With HSE06, we obtain for substitutional technetium on the hafnium site in monoclinic HfO2 (charge +1, spin 1, about C1 symmetry, nucleus: O with 1 Tc at 1.99 Å and 2 Hf at 2.09 Å, 1.99 Å from the atom with the most spin) a ¹⁷O principal hyperfine coupling constant (smallest in magnitude) of -1.43 MHz, an oxygen-17 hyperfine interaction tensor eigenvalue with the middle absolute value of 2.50 MHz, a ¹⁷O principal hyperfine coupling constant (largest in magnitude) of -8.66 MHz and a core spin-polarisation contribution to A_iso(¹⁷O) of 1.47 MHz.